Calculated properties

- Bi3SbSe3Te3, substitutional Br impurity at the Se site (next to 3 Bi) in a sheet, on 1 of 6 sublattice sites: r2SCAN+D4 (remark: doubtful: it includes the strain energy of another functional's geometry) substitution energy 0.02 eV
- In2PAs (R3m), (11-20) surface, 8.5 Å film: PBEsol+D3 calculated band gap 1.16 eV
- Sb2Te3 (R-3m), sheet, 3 layers: PBE+D3(BJ) electron affinity 4.30 eV
- trigonal SnSi3 (P3m1, No. 156), (11-20)-oriented surface, hydrogen-terminated film, 8.0 Å thick: LDA (remark: doubtful: it includes the strain energy of another functional's geometry) surface energy relative to the bulk and H2 molecules 0.076 J/m²
- tetragonal Pd2SrPAs (P4mm, No. 99): PET-OMat-S (machine-learned potential) formation energy -0.78 eV per atom
- orthorhombic TiGe2O6 (C222, No. 21): rSCAN (remark: doubtful) hole mass (harmonic mean over directions) 3.329 m_e
- CaMg2I6 (C2/m), sheet, 2 layers: PBE+D3(BJ) cleavage energy 0.21 J/m²
- orthorhombic Sn2S3Se (Pmc2_1, No. 26), nanosheet, 1L nanosheet: HSE06@PBE calculated band gap 1.79 eV